Calculated properties

Hg substituting for Ga (3-fold site) in Ba5Ga5Sn (space group P-6m2) (1 in 20) was studied in HSE, where its density of states within about 0.4 eV of the Fermi level equals 0.279 states/eV per atom.
A (100)-oriented film of Al3O6Y (slab thickness of about 10 Å, indexed in the ordered cell, Al atoms nearest the surface replaced with Sc) was studied in HSE, where its calculated smallest direct gap equals 2.173 eV.
Within PBEsol+U+SOC, Sm2O2S (space group P-3m1) is found to have a magnetic moment of 1.98 μB/atom.
Within GGA-PBEsol, a neutral Y interstitial in YNbSn (space group P4/nmm) (24-atom cell) is found to have a density of states within about 0.4 eV of the Fermi level of 0.711 states/eV per atom.
Ga2LaNiRh(1 0 0) (space group P4/nmm) (8.5 Å thick film) was studied in HISS (remark: doubtful: it includes the strain energy of another functional's geometry), where its surface energy equals 1.48 J/m2.
GaNbPt6 (space group P4/mmm) was studied in GGA-PBEsol, where its density of states within about 0.4 eV of the Fermi level equals 0.458 states/eV per atom.
Within r2SCAN+D3(BJ), an atomically thin sheet of InS3Si (space group C2/m) (2-layer slab) is found to have a hole mass (harmonic mean over directions) of 0.877 m_e.
AuPt5V4(1 1 0) (space group P4/mmm) (7.6 Å thick film) was studied in HSE, where its density of states within about 0.2 eV of the Fermi level equals 0.785 states/eV per atom.
Within AM05, Cd2PbSSe3Zn (space group Pm) (remark: doubtful: it includes the strain energy of another functional's geometry) is found to have a formation energy of -0.49 eV/atom.
A S substitutional on Se (S_{Se}) (6-fold site) in BaMnSe3Zn (space group Cmcm) (1/18 substitution) was studied in r²SCAN (remark: not the ground state), where its net spin moment of the cell equals 30 μB and its largest spin moment on one atom equals 4.599 μB.
A (001)-oriented film of Cr2W (~13 Å thick) was studied in r²SCAN (remark: doubtful), where its density of states within about 0.2 eV of the Fermi level equals 0.590 states/eV per atom, its spin polarisation near the Fermi level equals 25.78 % and its largest spin moment on one atom equals 2.808 μB.
Within r2SCAN+SOC, a neutral Al-on-Y antisite in Y2Ni4AlSi3 (space group P-4m2) (30-atom cell, from the pure elements) (remark: doubtful: it includes the strain energy of another functional's geometry) is found to have a formation energy of 3.41 eV.
Within HSE, HfS(1 1 0) (space group I41md) (11.9 Å thick film) is found to have an ionization potential of 2.89 eV.
Cl2O3Te2 (space group P-1) was studied in rev-vdW-DF2, where its volume equals 19.7 Å³/atom.
Within GGA-PBEsol, AuMn2Zr3(1 1 0) (space group P4/mmm) (4.5 Å thick film) is found to have a mean distance to the nearest neighbour of 2.406 Å, a distance between the film's outermost nuclei of 2.711 Å and a shortest distance between two atoms of 2.299 Å.
A neutral Al-on-C antisite (site 1 of 2) in Zr3W3Al2C4 (space group P-3m1) (48-atom cell, from the pure elements) was studied in PET-MAD-S 1.6 (machine-learned potential), where its formation energy equals 4.78 eV.
Within MS0, a neutral native W interstitial (W_{i}) in N3W2 (space group Cm) (supercell of 30 atoms) (remark: doubtful: the average over energy may be far from the value at the Fermi level itself, and can even change the other way) is found to have a density of states within about 0.4 eV of the Fermi level of 0.208 states/eV per atom.
A neutral Hf vacancy (V_{Hf}) (15-fold site) in Hf5IrNi2 (space group Fmmm) (supercell of 32 atoms) was studied in r2SCAN+rVV10, where its density of states within about 0.4 eV of the Fermi level equals 0.913 states/eV per atom.
Within MACE-MPA-0 (machine-learned potential), a neutral Co vacancy (V_{Co}) in AsCoHf (space group Pnma) (relative to the pure elements, supercell of 24 atoms) is found to have a formation energy of 0.80 eV.
Within HSE, HfN4TiV2(11-20) (space group R3m) (4.5 Å thick film) is found to have a density of states within about 0.2 eV of the Fermi level of 0.340 states/eV per atom.
Within r2SCAN+SOC, a Cu substitutional on Pd (Cu_{Pd}) in Ag5Au3PdSn3 (space group P3m1) (1/4 substitution) (remark: doubtful: it includes the strain energy of another functional's geometry) is found to have a substitution energy of 0.87 eV.
Within r²SCAN, a Sc substitutional on Zr (Sc_{Zr}) in CaP2Zr (space group R-3m) (1/7 substitution) is found to have a lattice constant a of 3.865 Å, a lattice constant c of 19.82 Å, a mean distance from the doped site to its 6 nearest neighbours of 2.695 Å and a change in volume per atom of 0.270 %.
Within optPBE-vdW, a Sc substitutional on Y (Sc_{Y}) in AuMg2Y (space group F-43m) (1/8 substitution) is found to have a density of states within about 0.4 eV of the Fermi level of 0.544 states/eV per atom.
tetragonal O3W (space group P4/ncc) was studied in HSE, where its calculated widest gap near the Fermi level equals 2.012 eV and its calculated gap between filled and empty levels equals 2.012 eV. When O3W (P21/c) is measured, the band gap is 2.8 eV (approximate).